DFT results

We ran PBEsol on a free-standing 2D crystal of cobalt dichloride and found that its net magnetic moment is 1.0 μB/atom.
When tetragonal VNbO4 [I-4m2, No. 119] is calculated with r2SCAN, the net magnetic moment is 0.3 μB/atom.